Compound	System	Functional	Surface energy γ [J m⁻²]
cuprostibite (Cu2Sb)	(001) facet, t_film = 12.3 Å	PET-OMat-S (machine-learned potential)	0.56